r²SCAN+rVV10 predicts that vanadium ditelluride (VTe₂) (Pa-3) has a ρ_calc of 6.603 g/cm³, a nearest-neighbor distance averaged over all atoms of 2.807 Å, an a-axis lattice constant of 6.753 Å and a closest interatomic contact involving vanadium of 2.811 Å.
DFT-r2SCAN predicts that Y3Cu3AlIn2 (Ama2) has a ρ_calc of 6.481 g/cm³, a nearest-neighbor distance averaged over all atoms of 2.770 Å, an a-axis lattice constant of 7.846 Å, a lattice constant b of 12.67 Å and a c-axis length of 7.362 Å.